Computed values

Crystal & Space group & Functional & Remark & Result & expt. \\
\hline
triclinic calcium zinc platinum oxide Ca$_{7}$Zn$_{24}$PtO$_{32}$ & P1 & B3LYP & - & site magnetic moment (max.) 0.78 Bohr magnetons; saturation magnetisation μ_0M_s 0.03 T & - \\
orthorhombic calcium gadolinium oxide Ca$_{2}$GdO$_{3}$ & Immm & r2SCAN+rVV10 & - & site magnetic moment (max.) 6.96 Bohr magnetons; saturation magnetisation μ_0M_s 0.00 T; modulus of the electron spin polarization P(E$_{F}$) 0.00 %; FM stabilisation energy against the most favourable competing order -15 meV per magnetic atom & - \\
tetragonal Fe$_{5}$Ni$_{2}$ intermetallic & I4/mmm & r2SCAN & - & site magnetic moment (max.) 2.90 Bohr magnetons; saturation magnetisation μ_0M_s 2.21 T; modulus of the electron spin polarization P(E$_{F}$) 57 %; FM stabilisation energy against the most favourable competing order 35 meV per magnetic atom & - \\
monoclinic strontium manganese chloride Sr$_{2}$MnCl$_{6}$ & P2$_{1}$/c & r2SCAN+U+rVV10 & - & site magnetic moment (max.) 4.44 Bohr magnetons; saturation magnetisation μ_0M_s 0.00 T; FM stabilisation energy against the most favourable competing order -1 meV per magnetic atom & - \\
monoclinic bismuth cadmium nickel oxide Bi$_{16}$CdNi$_{7}$O$_{48}$ & C2/m & r2SCAN+U & the magnetic order is undecided & site magnetic moment (max.) 1.69 Bohr magnetons; saturation magnetisation μ_0M_s 0.02 T; modulus of the electron spin polarization P(E$_{F}$) 76 %; FM stabilisation energy against the most favourable competing order -10 meV per magnetic atom & - \\
monoclinic neodymium copper tin oxide Nd$_{2}$CuSnO$_{6}$ & P2$_{1}$/m & r2SCAN & 4f moments left out & site magnetic moment (max.) 0.54 Bohr magnetons; saturation magnetisation μ_0M_s 0.00 T; FM stabilisation energy against the most favourable competing order -108 meV per magnetic atom & - \\
murashkoite (FeP) & - & r2SCAN & - & site magnetic moment (max.) 1.17 Bohr magnetons; saturation magnetisation μ_0M_s 0.00 T; modulus of the electron spin polarization P(E$_{F}$) 0.00 %; FM stabilisation energy against the most favourable competing order -73.7 meV per magnetic atom & ordered moment = 0.41 μB (MnP type, for Fe, double-helix order) \\
rhombohedral Na$_{3}$GdI$_{3}$Br$_{3}$ & R3 & r2SCAN+rVV10 & the magnetic order is undecided & site magnetic moment (max.) 6.98 Bohr magnetons; saturation magnetisation μ_0M_s 0.24 T; FM stabilisation energy against the most favourable competing order 0.0 meV per magnetic atom & - \\
tetragonal Pd(BF$_{4}$)F & P4/n & r2SCAN+rVV10 & - & site magnetic moment (max.) 1.34 Bohr magnetons; saturation magnetisation μ_0M_s 0.00 T; FM stabilisation energy against the most favourable competing order -155 meV per magnetic atom & - \\
hexagonal vanadium cadmium carbide V$_{2}$CdC & P6$_{3}$/mmc & r2SCAN & the magnetic order is undecided & site magnetic moment (max.) 0.08 Bohr magnetons; saturation magnetisation μ_0M_s 0.04 T; modulus of the electron spin polarization P(E$_{F}$) 18 %; FM stabilisation energy against the most favourable competing order 1 meV per magnetic atom & - \\
Cu3ZnV4O14 & P1 & r2SCAN+U & - & site magnetic moment (max.) 0.67 Bohr magnetons; saturation magnetisation μ_0M_s 0.04 T; FM stabilisation energy against the most favourable competing order -10 meV per magnetic atom & - \\
tetragonal potassium manganese nitride KMn$_{2}$N$_{2}$ & I4/mmm & r2SCAN & the magnetic order is undecided & site magnetic moment (max.) 3.04 Bohr magnetons; saturation magnetisation μ_0M_s 0.00 T; modulus of the electron spin polarization P(E$_{F}$) 0.00 %; FM stabilisation energy against the most favourable competing order -281 meV per magnetic atom & - \\